{"formula": "monoclinic Ni3CoFe", "sg": "Cm, No. 8", "xc": "RPA@PBEsol", "remark": "doubtful: it includes the strain energy of another functional's geometry", "ΔH_mix relative to Fe2Ni3 (C2/m) and Co2Ni3 (C2/m) [meV/atom]": -10.76}